With rev-vdW-DF2, we obtain for AlH2(dmap) adsorbed on Al/Cu-terminated η2-CuAl(001) (axes b < c < a) (dmap: 1-dimethylamino-2-propoxide) an adsorbate C–O bond length of 1.43 Å, an adsorbate Al–N bond length of 2.09 Å, a maximum C–N bond distance in the adsorbate of 1.49 Å and a maximum Al–H bond distance in the adsorbate of 1.79 Å.